Computed values

compound, system, theory, remark, quadrupole coupling eQVzz/h of ²⁵Mg [MHz], net spin on the atom (in its Voronoi cell) [electrons]
rock-salt MgO, "Li_Mg-Li_Mg associate, charge -1, spin 1/2, about C2v symmetry, nucleus: Mg with 6 O at 2.07 to 2.13 Å, 2.13 Å from the atom with the most spin, mean of 2 alike", PBEsol on HSE06 geometries, "HSE06, which gave the structure, may spread the hole too far", 1.22, -0.003